rev-vdW-DF2 run on (112̄0) PtSeTe surface (P3m1), t_film = 9.8 Å (remark: doubtful: it includes the strain energy of another functional's geometry) finished: surface energy = 1.08 J/m2
DFT (PBEsol) run on (112̄0) WZrCu₂O₆ surface (R3̄), t_film = 10.4 Å finished: surface energy = 0.88 J/m2
DFT (PBE) run on (100) GeTiO₄ surface (P4̄2₁m), t_film = 4.6 Å finished: surface energy = 0.59 J/m2
PET-MAD-S 1.6+D3(BJ) (machine-learned potential) run on (0001) β-silicon nitride surface, t_film = 7.3 Å finished: surface energy = 3.24 J/m2; vs observed: Si3N4 (phase not stated): mean surface energy 1.8 J/m² (clean powder surface)
MACE-MPA-0 (machine-learned potential) run on (100) silicon carbide surface (Pmma), t_film = 6.0 Å finished: surface energy = 1.58 J/m2; vs observed: SiC (phase not stated): mean surface energy 2.8 J/m² (ceramic)
vdW-DF-cx run on (010) Ni₂CoFe₅ surface (Cmm2), t_film = 7.7 Å (remark: doubtful: it includes the strain energy of another functional's geometry) finished: surface energy = 2.97 J/m2
non-SCC DFTB (tight binding) run on stishovite (silica), (110) face, t_film = 8.9 Å finished: surface energy = 0.68 J/m2; vs observed: SiO2 (amorphous): mean surface energy 0.259 J/m² (296 K, heat of solution)
DFT (LDA) run on (112̄0) GaInAsSb surface (R3m), t_film = 4.3 Å finished: surface energy = 0.44 J/m2
MACE-MPA-0 (machine-learned potential) run on (100) PtFeLaSi₂ surface (I4̄m2), t_film = 6.1 Å finished: surface energy = 1.42 J/m2
PET-MAD-S 1.6 (machine-learned potential) run on (112̄0) calcium digermanide surface (P6₃mc), t_film = 8.0 Å finished: surface energy = 0.93 J/m2
MACE-MPA-0 (machine-learned potential) run on (001) Al₂Si₂O₇ surface (C2/c), t_film = 13.2 Å finished: surface energy = 1.35 J/m2
DFT (r2SCAN) run on (001) WTi surface (P2₁/m), t_film = 5.1 Å finished: surface energy = 2.59 J/m2
r2SCAN+rVV10 run on (101̄0) diplatinum silicide surface (P6̄2m), t_film = 22.5 Å (remark: doubtful: it includes the strain energy of another functional's geometry) finished: surface energy = 1.86 J/m2
WC run on (110) niobium phosphide surface (I4₁md), t_film = 3.5 Å (remark: doubtful: it includes the strain energy of another functional's geometry) finished: surface energy = 2.42 J/m2
DFT (LDA) run on (100) Ti₂Ag₂SiGe surface (Pmn2₁), t_film = 3.8 Å (remark: doubtful: it includes the strain energy of another functional's geometry) finished: surface energy = 1.74 J/m2
r2SCAN+rVV10 run on (112̄0) HgCdSeTe surface (P3m1), t_film = 4.6 Å (remark: doubtful: it includes the strain energy of another functional's geometry) finished: surface energy = 0.25 J/m2
MACE-MPA-0 (machine-learned potential) run on (001) NbTa₂Ge₆ surface (C222), t_film = 13.6 Å finished: surface energy = 1.45 J/m2
PET-OMat-S (machine-learned potential) run on (101̄0) CdMg₂O₃ surface (P3̄m1), t_film = 7.9 Å finished: surface energy = 2.16 J/m2
PET-OMAD-S (machine-learned potential) run on (110) SnCuP₂ surface (I4̄2d), t_film = 5.9 Å finished: surface energy = 0.81 J/m2
DFT (PBEsol) run on (111) Ag₃Ni surface (Pm3̄m), t_film = 9.0 Å finished: surface energy = 1.18 J/m2
PET-MAD-S 1.6 (machine-learned potential) run on (110) rock-salt barium telluride surface, t_film = 7.5 Å finished: surface energy = 0.62 J/m2
rev-vdW-DF2 run on Co2NiSi6 (P-3m1), (11-20) surface, 3.8 Å film (remark: doubtful: it includes the strain energy of another functional's geometry) finished: surface energy = 1.73 J/m2
DFT (r2SCAN) run on (110) B1 strontium selenide surface, t_film = 11.0 Å finished: surface energy = 0.83 J/m2
optB88-vdW run on PtGe2 (Pnnm), (010) surface, 15.5 Å film finished: surface energy = 1.16 J/m2